| Formula | Symmetry | System | expt. | Theory | Remark | Result |
|---|---|---|---|---|---|---|
| alpha-cristobalite silica | No. 92 | (001) slab, 8.8 Å film | SiO2 (amorphous): ionisation energy 9.4 eV | GGA-PBEsol | - | IP 8.09 eV |
| TaNbC2 | C2/m | (100) surface, 4.4 Å film | - | RPBE | doubtful: it includes the strain energy of another functional's geometry | surface energy per unit area 1.47 J m-2 |
| Ru2Sb2TeS | P21 | - | - | GGA-PBEsol | - | conduction-band effective mass 0.62 m₀ |
| WGeSi | I4mm | (110) surface, 4.6 Å film | - | GGA-PBE | - | average nearest-neighbor distance ⟨d<sub>NN</sub>⟩ 2.542 Å; separation of the film's two opposite outermost atomic planes 3.029 Å; minimum interatomic distance 2.488 Å |
| Hf<sub>2</sub>CSi | No. 44 | tin-on-silicon substitution (Sn<sub>Si</sub>), 12.5% Sn | - | r²SCAN | - | unit cell dimension a 3.123 Å; lattice parameter b 7.610 Å; c-axis lattice parameter 5.002 Å; average nearest-neighbor distance at the 2-coordinate dopant site 2.390 Å; ΔV/V (per-atom volumes) 2.310 % |
| ScInZr<sub>2</sub>N<sub>4</sub> | No. 160 | neutral zirconium monovacancy (V<sub>Zr</sub>) (site 2 of 2), 32-atom cell | - | r²SCAN | - | electronic DOS in a window of about ±0.4 eV centered on the Fermi energy 0.122 states/eV per atom |
| rocksalt zinc oxide | No. 225 | (110) slab, 15.1 Å film | ZnO (P63mc): electron affinity 4.5 eV | rev-vdW-DF2 | - | CBM depth below vacuum 5.36 eV |
| ZrTiSn2S8 | - | sheet | - | RPBE | - | calculated bandgap energy 0.25 eV |